Simulation summary

CoSeBr in C2/m, No. 12, atomically thin sheet, 4-layer
functional: HISS
calculated band gap: 2.25 eV

Nb9Ta2 in C2/m, No. 12, (001) face, 6.2-Å-thick slab
functional: HSEsol
work function: 3.76 eV

Bi4Te3S3 in Pmn21
functional: MACE-MPA-0 (machine-learned potential)
remark: doubtful: it includes the strain energy of another functional's geometry
energy of mixing from Bi2S3 and Bi2Te3 in the Pnma structure: 46.04 meV/atom

Sc4SnBiN2 in P-6m2, (11-20) surface, 6.6 Å film
functional: DFT-PBEsol
work function: 3.32 eV

γ-CuTi-type AgTi, hafnium substituting for titanium (HfTi), 1 of 16 replaced
functional: DFT (r2SCAN)
density of states within about 0.4 eV of the Fermi level: 0.509 states/eV per atom

Ir2RuSi2 in P-3m1, No. 164, (0001) face, 10.2-Å-thick slab
functional: hybrid DFT (HSE06)
work function: 4.96 eV

HgPb2S3 in C2/m, No. 12, (001) face, 12.0-Å-thick slab
functional: mTASK
ionization energy: 4.38 eV

Ni2TaMg in P4/mmm, No. 123
functional: SG4
density of states within about 0.2 eV of the Fermi level: 0.574 states/eV per atom
mean Fermi velocity: 3.834 10⁵ m/s

Mo3VN4 in P-6m2, No. 187, neutral missing nitrogen atom (Va_N) (next to 3 Mo and 3 V), periodic cell with 32 atoms
functional: DFT (r2SCAN)
density of states within about 0.4 eV of the Fermi level: 0.409 states/eV per atom

HgMgSe2 in Pna2_1, No. 33, (100) face, 14.8-Å-thick slab
functional: DFT (LDA)
ionization energy: 5.97 eV

PtRu6Ta5 in Immm, No. 71, (001) face, 6.3-Å-thick slab
functional: r2SCAN+SOC
remark: doubtful: it includes the strain energy of another functional's geometry
surface energy: 2.96 J/m2

VMnIr2 in P4/mmm, neutral Ir-on-V antisite, 32-atom cell
functional: DFT (r2SCAN)
remark: doubtful
density of states within about 0.4 eV of the Fermi level: 0.845 states/eV per atom
spin polarisation near the Fermi level: -18.84 %
net spin moment of the cell: 13.45 μB
largest spin moment on one atom: 3.222 μB

Ta4Zr2C5Si in Pm, No. 6, manganese substituting for tantalum (MnTa) (6-fold site), 1 of 8 replaced
functional: hybrid DFT (HSE06)
density of states within about 0.4 eV of the Fermi level: 0.242 states/eV per atom
spin polarisation near the Fermi level: -0.60 %
net spin moment of the cell: 4.013 μB
largest spin moment on one atom: 4.079 μB

Sr3AsClBr2 in P4/mmm, No. 123, neutral chlorine interstitial (Cl_i), 28-atom supercell, referenced to the pure elements
functional: PET-OMat-S+D3(BJ) (machine-learned potential)
formation energy: -2.34 eV

BiAgSBr2 in Cmcm, No. 63, neutral antisite bismuth on the silver sublattice (BiAg), periodic cell with 30 atoms
functional: r2SCAN+D3(BJ)
mean outward shift of the defect site's first shell of neighbours: 0.189 Å
largest shift of a host atom: 0.197 Å

TiHf2S4Se2 in P-3m1, No. 164, arsenic substituting for selenium (AsSe), 1 of 8 replaced
functional: HSE06+D3(BJ)
remark: doubtful: it includes the strain energy of another functional's geometry
substitution energy: 2.46 eV

Ni6InPdSn3Sb in Pmm2
functional: DFT (r2SCAN)
density: 8.800 g/cm³
mean distance to the nearest neighbour: 2.563 Å
lattice constant a: 4.351 Å
lattice constant b: 5.133 Å
lattice constant c: 8.883 Å
mean distance from In to its 6 nearest neighbours: 2.641 Å

Sn2NiAuPd in P3m1, No. 156, (11-20) face, 8.7-Å-thick slab
functional: HISS
work function: 4.68 eV

perovskite VYO3 in Pnma, No. 62
functional: DFT-PBEsol
formation energy: -3.02 eV/atom

In6MgCa2 in P-3m1, No. 164, (11-20) face, 9.6-Å-thick slab
functional: TM
remark: doubtful: it includes the strain energy of another functional's geometry
surface energy: 0.85 J/m2

Al2InTi3 in P4/mmm, No. 123, (110) face, 8.1-Å-thick slab
functional: DFT (r2SCAN)
mean distance to the nearest neighbour: 2.800 Å
distance between the film's outermost nuclei: 6.610 Å
shortest distance between two atoms: 2.739 Å

ZnAuNi2 in I-4m2, No. 119, (100) face, 5.6-Å-thick slab
functional: DFT-PBEsol
mean distance to the nearest neighbour: 2.547 Å
distance between the film's outermost nuclei: 3.800 Å
shortest distance between two atoms: 2.514 Å

Mo3TaS4Se4 in Pm, No. 6, atomically thin sheet, 2-layer
functional: rev-vdW-DF2
calculated band gap: 0.00 eV

BaSbSe2F in P21/c
functional: HSE06+D3
remark: doubtful: differences from other cells or methods may come from unequal k-meshes, smearings or other settings
hole mass (harmonic mean over directions): 0.873 m_e

Zn4Pt2Rh in I4/mmm, No. 139
functional: DFT-PBEsol
bulk modulus: 164 GPa

Al5Rh4Ru in P4/mmm, No. 123, (101) face, 8.7-Å-thick slab
functional: DFT-PBEsol
work function: 4.04 eV

Sr2AlNbO6 in Fm-3m, Ga substituting for Nb, 1 in 4
functional: r2SCAN+rVV10
largest spin moment on one atom: 0.195 μB

InLaCa2S4 in P2/m, No. 10
functional: hybrid DFT (HSE06)
hole mass (harmonic mean over directions): 0.490 m_e

zinc-blende ZnS in F-43m, No. 216, lead substituting for zinc (PbZn), 1 of 16 replaced
functional: PET-OMat-S (machine-learned potential)
substitution energy: 1.75 eV

Ge9Si7 in Cm, No. 8, neutral missing silicon atom (VSi) (site 1 of 7), supercell of 48 atoms, under silicon-rich conditions
functional: DFT-PBEsol
formation energy: 2.63 eV

ZrS3 in P2_1/m, No. 11, tin substituting for zirconium (SnZr), 1 of 8 replaced
functional: r2SCAN+D3(BJ)
substitution energy: 5.12 eV

Ga2Ni2Ca in P4/nmm, No. 129, (100) face, 4.1-Å-thick slab
functional: WC
calculated band gap: 0.00 eV